We ran r2SCAN+rVV10 on the etch step (*Ge)2(*GeF)SiF + F(g) → (*Ge)(*GeF)SiF2 + *Ge• (F• breaking the Si-Ge back bond, from the Si side) on Si0.5Ge0.5(100)-(2×1) surface, each dimer atom capped by one F (initial Si site coordination: 1 F at 1.59 Å + 3 Ge at 2.38/2.39/2.46 Å, A_cell = 1.22 nm²) (remark: this method missed its lab check on barriers; no saddle was found; one random arrangement of the alloy; semilocal DFT tends to lower or remove radicals' barriers) and found that its activation energy referenced to the starting configuration of the path is 0.00 eV.

We ran RPBE//r2SCAN+rVV10 on the etch step Br2(g) → Br (on 1 S) + Br (on 2 Zn) (Br2 breaking its Br-Br bond) on zinc-blende-structure ZnS(110), clean (1.22 nm² surface cell) (remark: not checked against measurements; a lower path may exist) and found that its activation energy from the adsorbed state is 0.43 eV, its ETS − E_separated reactants is 0.39 eV and its activation barrier in the reverse direction is 0.03 eV.

We ran RPBE//r2SCAN+rVV10 on the reaction PH* → P* + H* (decomposition of an adsorbed fragment; the group's H moves to a surface Ge atom that is bonded to its site) bridging neighbouring atoms of two dimers in one row (Ge and Ge) on otherwise clean Ge(001)-(2×1) surface (2.56 nm² surface cell) (remark: r2SCAN+rVV10 missed its lab check on barriers; other bonds change too; the forward barrier counts from a state in which a bond has already changed; the surface rearranged as it relaxed) and found that its reaction barrier referenced to the starting point of the path is 1.34 eV and its ΔE‡_rev is 0.74 eV.

We ran r2SCAN+rVV10 on the reaction O-H* + Cr(acac)3 → O-Cr(acac)2* + Hacac (first ligand exchange) on α-cristobalite SiO2(101) with 4.9 single silanols per nm² (1.63 nm² cell) (remark: this method missed its lab check on barriers; the saddle may be that of another motion) and found that its activation energy from the adsorbed state is 1.31 eV and its reverse barrier from the adsorbed products is 1.11 eV.

When the etch step (*N)2Si(OH)2 + H2O(g) + H2O(g) → (*N)Si(OH)3 + *NH + H2O(g) (H2O breaking the Si-N back bond, with a second H2O as the proton's relay; once the site has reacted with 1 H2O) on β-Si3N4(10-10) with surface group densities of 4.5 nm⁻² for NH2 and 4.5 nm⁻² for NH (1.32 nm² surface cell) is calculated with HSE06-D3(BJ)//r2SCAN+rVV10 with a ωB97M-V cluster correction (remark: r2SCAN+rVV10 missed its lab check on barriers), the activation energy from the adsorbed state is 2.82 eV, the energy of the transition state with respect to the infinitely separated reactants is 1.47 eV and the reverse barrier from the adsorbed products is 2.18 eV.

We ran ωB97M-V//r2SCAN+rVV10 on the reaction O-H* + Si2Cl6 → O-Si(SiCl3)Cl2* + HCl (first ligand exchange; SiCl3 = trichlorosilyl) on hydroxylated bixbyite In2O3(111), with 3.4 bridging OH per nm² (1.78 nm² cell) (remark: r2SCAN+rVV10 missed its lab check on barriers; a more strongly bound state lies off this path; other bonds change too) and found that its activation energy from the adsorbed state is 0.61 eV.

When the reaction O-H* + O-AlMeCl* → (O)2AlCl* + CH4 (later ligand exchange; following O-H* + AlMe2Cl → O-AlMeCl* + CH4; the grafted Al is bonded to one O and two OH of the surface) on amorphous Ta2O5 with 4.7 OH per nm² (1.27 nm² cell) is calculated with rev-vdW-DF2//r2SCAN+rVV10 (remark: r2SCAN+rVV10 missed its lab check on barriers; one patch of a glass that a learned potential made), the Ea is 0.75 eV and the reverse barrier from the adsorbed products is 1.22 eV.

When the ligand transfer F* + SiCl(CH3)3 → Cl* + SiF(CH3)3, which hands Cl to a top Li atom (originally bonded to 5 F) on LiF (100) surface (1.18 nm² surface cell) is calculated with ωB97M-V//r2SCAN+rVV10 (remark: r2SCAN+rVV10 missed its lab check on barriers), the activation energy from the adsorbed state is 1.35 eV, the ETS − E_separated reactants is 1.00 eV and the reverse barrier from the adsorbed products is 0.57 eV.

When the reaction In(CH3)2* + H* → InCH3* + CH4(g) (elimination from an adsorbed fragment; the group's CH3 leaves with the other site's H) at two bonded surface atoms (Ga-H and N-In(CH3)2) on otherwise clean GaN(10-10) surface (1.32 nm² surface cell) is calculated with rev-vdW-DF2//r2SCAN+rVV10 (remark: not checked against measurements; the surface rearranged as it relaxed), the Ea is 2.15 eV and the reverse barrier from the adsorbed products is 2.04 eV.

We ran rev-vdW-DF2//r2SCAN+rVV10 on the etch step (*Si)3SiCl + NH3(g) → (*Si)3Si(NH2) + HCl(g) (NH3 replacing Cl) on Si(111) surface with each topmost Si atom bonded to one Cl atom (1.15 nm² surface cell) (remark: r2SCAN+rVV10 missed its lab check on barriers) and found that its activation energy from the adsorbed state is 0.89 eV, its energy of the transition state with respect to the infinitely separated reactants is 0.77 eV, its reverse barrier from the adsorbed products is 0.63 eV and its max(E_later − E_earlier) over all pairs of states on the reaction pathway, desorption included is 0.89 eV.

We ran ωB97M-V//r2SCAN+rVV10 on the reaction Ga(C2H5)3(g) → Ga(C2H5)2* + C2H5* (dissociative adsorption; Ga(C2H5)2 goes to the As atom and C2H5 to the In atom) at two bonded surface atoms (bare In and bare As) on clean (110) surface of InAs (1.57 nm² surface cell) (remark: r2SCAN+rVV10 missed its lab check on barriers; a higher saddle may lie on the way; a lower path may exist) and found that its activation energy from the adsorbed state is 0.48 eV, its ETS − E(separated reactants) is -0.88 eV, its ΔE‡_rev is 0.60 eV and its energetic span δE, max(Ej − Ei) with state j after state i is 0.48 eV.

We ran r2SCAN+rVV10 on the reaction GeH4(g) → GeH3* + H* (dissociative adsorption; GeH3 goes to the Ga atom and H to the P atom) at two bonded surface atoms (bare Ga and bare P) on clean GaP(110) (1.25 nm² cell) (remark: this method missed its lab check on barriers) and found that its activation energy from the adsorbed state is 1.21 eV, its barrier height measured from the separated reactants is 0.81 eV, its barrier ΔE‡ to the back reaction is 0.99 eV and its overall barrier height, max(Ej − Ei) over all states i and later states j is 1.21 eV.

When the reaction O-ZnCl* + H2O → O-Zn(OH)* + HCl (co-reactant's ligand exchange; following O-H* + ZnCl2 → O-ZnCl* + HCl; the grafted Zn is bonded to one O and two OH of the surface) on hydroxyl-covered β-Ga2O3(010) surface bearing 5.8 terminal and 5.8 bridging OH groups nm⁻² (1.37 nm² surface cell) is calculated with ωB97M-V//r2SCAN+rVV10 (remark: r2SCAN+rVV10 missed its lab check on barriers; the barrier may be largely the molecule's release from another site; the reference surface relaxed to a lower form), the activation energy from the adsorbed state is 1.61 eV, the ETS − E(separated reactants) is 0.79 eV, the reverse barrier from the adsorbed products is 0.02 eV and the max(Ej − Ei) over all states i and later states j of the reaction path, including the desorbed state is 1.75 eV.

When the etch step (*NH)2(*O)SiF + HF(g) → (*NH)2SiF2 + *OH (HF breaking the Si-O back bond) on amorphous Si2N2O with 1.7 NH2, 3.4 OH and 3.4 NH per nm² (at the Si that starts bonded to F at 1.59, O at 1.64, N at 1.69 and N at 1.71 Å, whose 1.64 Å bond breaks, 1.18 nm² cell) is calculated with RPBE//r2SCAN+rVV10 (remark: r2SCAN+rVV10 missed its lab check on barriers; a higher saddle may lie on the way; its edge-sharing tetrahedra may be unusually reactive; one patch of a glass that a learned potential made; one site of one small amorphous model; the surface is metastable, as it has a lower form), the activation energy from the adsorbed state is 1.94 eV.

We ran r2SCAN+rVV10 on the reaction In(CH3)3(g) → In(CH3)2* + CH3* (dissociative adsorption; In(CH3)2 goes to the As atom and CH3 to the Ga atom) at two bonded surface atoms (bare Ga and bare As) on clean GaAs(110) (1.35 nm² cell) (remark: this method missed its lab check on barriers; a lower path may exist; no saddle was found; the barrier from the intact adsorbed state is unknown) and found that its reaction barrier referenced to the starting point of the path is 0.00 eV.

When the ligand transfer F* + BCl3 → Cl* + BFCl2, which hands Cl to the added Al atom (originally bonded to 5 F; already with 1 Cl in place of as many F) on α-AlF3(01-12) with one added AlF3 unit (1.92 nm² cell) is calculated with r2SCAN+rVV10 (remark: this method missed its lab check on barriers; a higher saddle may lie on the way; the barrier may be largely the molecule's release from another site; the saddle may be that of another motion), the activation energy from the adsorbed state is 1.38 eV, the ETS − E_separated reactants is 0.28 eV, the reverse barrier from the adsorbed products is 1.00 eV and the largest cumulative energy rise from any state to a later one on the reaction and desorption pathway is 1.38 eV.